{"formula": "C4H6FN3Zn", "sg": "I-42d, #122", "xc": "HSE", "ε∞": 2.52, "refractive index": 1.59, "n_max − n_min": 0.011, "below-gap reflectance": 0.052, "high-frequency polarizability α∞ [Å³ per formula unit]": 11.5}
{"formula": "C8H8O4Zn", "sg": "P-1, #2", "case": "p-type transport", "xc": "r²SCAN + spin-orbit coupling", "remark": "The holes are so heavy that they may hop rather than move in bands, which the calculation assumes", "absolute Seebeck coefficient S(T = 600 K) at doping level N = 1e+18 cm⁻³ [uV/K]": 748, "absolute Seebeck coefficient S(T = 600 K) at doping level N = 1e+19 cm⁻³ [uV/K]": 550, "absolute Seebeck coefficient S(T = 600 K) at doping level N = 1e+20 cm⁻³ [uV/K]": 351, "absolute Seebeck coefficient S(T = 600 K) at doping level N = 1e+21 cm⁻³ [uV/K]": 143}
{"formula": "Ba2Ni7F18", "sg": "P-1, #2", "xc": "r²SCAN+U", "square root of the per-axis mean-square displacement (MSD) of Ba at 298 K [Å]": 0.092, "square root of the per-axis mean-square displacement (MSD) of Ni at 298 K [Å]": 0.077, "square root of the per-axis mean-square displacement (MSD) of F at 298 K [Å]": 0.099}
{"formula": "SrCa3Ti4O12", "sg": "Pm, #6", "xc": "r²SCAN", "electron polaron coupling constant α": 2.37, "electron-polaron binding energy Eb [meV]": 205, "⟨ħω_LO⟩ [meV]": 84}
{"formula": "lanthanum nickel dicarbide", "sg": "Amm2, #38", "xc": "r²SCAN", "room-temperature resistivity [μΩ·cm]": 79.0}
{"formula": "KSmP2S6", "sg": "P21", "xc": "r²SCAN", "root-mean-square displacement of phosphorus atoms along a at 298 K [Å]": 0.107, "rms vibrational amplitude of P in the b direction at 298 K [Å]": 0.102, "rms vibrational amplitude of phosphorus in the c direction at 298 K [Å]": 0.116, "root-mean-square displacement of sulfur atoms along a at 298 K [Å]": 0.125, "rms vibrational amplitude of S in the b direction at 298 K [Å]": 0.125, "rms vibrational amplitude of sulfur in the c direction at 298 K [Å]": 0.131}
{"formula": "brannerite-type zinc metavanadate", "xc": "r²SCAN", "ν of the strongest IR band [cm-1]": 523, "integrated IR intensity (strongest peak) [km/mol]": 4563, "sum of IR intensities [km/mol]": 11130, "wavenumber of the highest-lying longitudinal polar phonon [cm-1]": 987}
{"formula": "ZnGaAlTe4", "sg": "I-4, #82", "xc": "r²SCAN and r²SCAN+rVV10", "remark": "signs depend on the cell's orientation", "ionic contribution to the Pockels coefficient r63 [pm/V]": -0.19, "ionic contribution to the Pockels coefficient r41 [pm/V]": -0.12, "ionic contribution to the Pockels coefficient r51 [pm/V]": 0.05, "ionic contribution to the Pockels coefficient r13 [pm/V]": -0.01}